First-principles data

[rev-vdW-DF2] CH3CHNCH3 adsorbed on Co/Si-terminated CoSi2(110): ΔZPE_ads = 0.06 eV, Bader net charge Q_ads = -1.25 e, work-function difference between the surface with and without the adsorbate, one adsorbate per 1.21 nm² = -0.51 eV, highest-frequency harmonic mode of the adsorbate = 3012 1/cm